At the r2SCAN level, Ti$_{4}$NH [I4$_{1}$md] shows a K$_{0}$ of 155 GPa. According to r2SCAN, Cd$_{2}$GeO$_{4}$ [Pnma] has a modulus of rigidity (G) of 16 GPa and a Young's modulus of elasticity of 43 GPa.